Computed values

Mg2In2O5 [P63/mmc] by SCAN -> V/N 12.9 Å³ per atom
Mg₂AlNbO₆ [Fm3̄m, No. 225] by SevenNet-l3i5 (machine-learned potential) -> V/N 11.2 Å³ per atom